Computed values

crystal; space group; case; method; remark; substitutional energy [eV]
Li2AuP; P63/mmc; Cd substituting for Li, 1 in 16; r2SCAN+SOC; doubtful: it includes the strain energy of another functional's geometry; 2.23
ScVSe2Te2; P-6m2, hexagonal; Sb atom occupying a Se lattice site (Sb_Se), 1 in every 8 substituted; LDA; doubtful: it includes the strain energy of another functional's geometry; 1.37
Ge3SiO8; C2/m, monoclinic; Al atom occupying a Ge lattice site (AlGe) (site 1 of 2), 1 in every 9 substituted; SevenNet-0 (machine-learned potential); -; -2.35
Zn3Al2SnO8; Cm, monoclinic; Si atom occupying an Al lattice site (SiAl) (site 2 of 2), 1 in every 4 substituted; GGA-PBEsol; -; 2.14
GaAl2N3; P3m1, trigonal; Si atom occupying an Al lattice site (SiAl) (site 2 of 2), 1 in every 8 substituted; MACE-MPA-0 (machine-learned potential); -; 1.11
NbWS4; P-6m2, hexagonal; N atom occupying a S lattice site (NS) (next to 3 W), 1 in every 16 substituted; MACE-MPA-0 (machine-learned potential); doubtful: it includes the strain energy of another functional's geometry; 2.18
AlB2-type YB2; -; Hf atom occupying an Y lattice site (HfY), 1 in every 8 substituted; r²SCAN; -; -0.94
PbLa2TiO6; R-3, rhombohedral; Bi atom occupying a Ti lattice site (BiTi), 1 in every 4 substituted; PET-OMat-S (machine-learned potential); -; 7.09
Zr3TiO8; I-42m, tetragonal; Nb atom occupying a Zr lattice site (NbZr) (8-fold site), 1 in every 12 substituted; PET-OMat-S (machine-learned potential); -; 3.04
PtSSe; P-3m1, trigonal; P atom occupying a S lattice site (PS), 1 in every 8 substituted; PBE+D3(BJ); -; 0.30
GaAl5N6; P3m1, trigonal; Ge atom occupying an Al lattice site (GeAl) (site 3 of 5), 1 in every 20 substituted; vdW-DF-C09; doubtful: it includes the strain energy of another functional's geometry; 4.76
In6Al2N7As; Cm; Ge substituting for In (site 5 of 6), 1 in 12; GGA-PBE; -; 0.44